Calculated properties

When Pb2GeTe2Se (C2/c) is calculated with DFT-LDA (remark: doubtful: it includes the strain energy of another functional's geometry), the formation enthalpy is -0.32 eV atom⁻¹.
We ran DFT (PBEsol) on Sc4Co2Au (R-3m) and found that its formation enthalpy is -0.39 eV atom⁻¹.
When ordered Sr2Ta1.5Nb0.5O7 (Amm2) is calculated with SevenNet-l3i5 (machine-learned potential), the formation enthalpy is -3.01 eV atom⁻¹.
When TiCr6P4 (P-6m2) is calculated with BEEF-vdW (remark: doubtful: it includes the strain energy of another functional's geometry), the formation enthalpy is -0.51 eV atom⁻¹.
When MoPt2Ag (P4/mmm) is calculated with DFT (PBEsol), the formation enthalpy is -0.25 eV atom⁻¹.
We ran HSE06 hybrid DFT on thortveitite-type Co2P2O7 (remark: doubtful: it includes the strain energy of another functional's geometry) and found that its formation enthalpy is -2.19 eV atom⁻¹.
When Pt2ZnSi2 (C2/m) is calculated with N12 (remark: doubtful: it includes the strain energy of another functional's geometry), the formation enthalpy is -0.52 eV atom⁻¹.
When Au6Ag5In (Immm) is calculated with AM05 (remark: doubtful: it includes the strain energy of another functional's geometry), the formation enthalpy is -0.08 eV atom⁻¹.
When YGeS (P4/nmm) is calculated with DFT-LDA (remark: doubtful: it includes the strain energy of another functional's geometry), the formation enthalpy is -1.56 eV atom⁻¹.
We ran DFT (PBEsol) on CsHgInCl6 (P312) and found that its formation enthalpy is -1.24 eV atom⁻¹.
When ordered Mg0.5Cd0.5S (Pna2_1) is calculated with WC (remark: doubtful: it includes the strain energy of another functional's geometry), the formation enthalpy is -1.04 eV atom⁻¹.
When LaOBr (P4/nmm) is calculated with BLYP (remark: doubtful: it includes the strain energy of another functional's geometry), the formation enthalpy is -3.11 eV atom⁻¹.
We ran optPBE-vdW on ordered Hf0.5Zr0.5Pt8 (C2/m) (remark: doubtful: it includes the strain energy of another functional's geometry) and found that its formation enthalpy is -0.49 eV atom⁻¹.
When CaAl2Se4 (I422) is calculated with HSE06 hybrid DFT, the formation enthalpy is -1.34 eV atom⁻¹.
We ran DFT (PBEsol) on AgAuCu2F12 (C2) and found that its formation enthalpy is -1.18 eV atom⁻¹.
When BaSr2RuSb2O6 (P3m1) is calculated with MACE-MPA-0 (machine-learned potential), the formation enthalpy is -1.74 eV atom⁻¹.
When HfTi2Mn8Zn (P3m1) is calculated with r2SCAN meta-GGA (remark: doubtful: a missing or small moment may come from starting with too little spin, or none), the formation enthalpy is 0.09 eV atom⁻¹.
We ran SevenNet-l3i5 (machine-learned potential) on Eu2CuAu3Ge4 (C222) and found that its formation enthalpy is -0.49 eV atom⁻¹.
We ran TPSS on BaSi7P10 (P1) (remark: doubtful: it includes the strain energy of another functional's geometry) and found that its formation enthalpy is -0.34 eV atom⁻¹.
We ran SevenNet-l3i5 (machine-learned potential) on Sr2TaNbO6 (Fm-3m) and found that its formation enthalpy is -2.82 eV atom⁻¹.
When Sr2MoW3S12 (C2) is calculated with mBEEF (remark: doubtful: it includes the strain energy of another functional's geometry), the formation enthalpy is -0.85 eV atom⁻¹.
When In2GaP2Sb (I-4m2) is calculated with DFT-LDA (remark: doubtful: it includes the strain energy of another functional's geometry), the formation enthalpy is -0.15 eV atom⁻¹.
We ran mBEEF on YZnAl (P-62m) (remark: doubtful: it includes the strain energy of another functional's geometry) and found that its formation enthalpy is -0.50 eV atom⁻¹.
We ran HSE06 hybrid DFT on ordered Na0.75Li0.25PoSeS (C222) (remark: doubtful: it includes the strain energy of another functional's geometry) and found that its formation enthalpy is -0.50 eV atom⁻¹.